Calculated properties

## low-density amorphous InGaZnO4 (5.53 g/cm³), Zn atom (neighbours O at 1.92, 2.03 and 2.06 Å; H at 1.66 Å; nearest metal Ga at 2.94 Å; 1.66 Å from the defect) at an O vacancy holding one H (charge +1; as H on metal; the missing O was bonded to 1 Ga and 2 Zn; nearest metals Ga at 1.7 Å, Zn at 2.0 Å, Ga at 3.0 Å, Zn at 3.1 Å and Ga at 3.7 Å)
HSE06 on r²SCAN geometries results
remark: such values missed their lab check; a learned potential made the glass
zinc-67 quadrupolar coupling C_Q: -20.2 MHz
electric field gradient asymmetry parameter: 0.46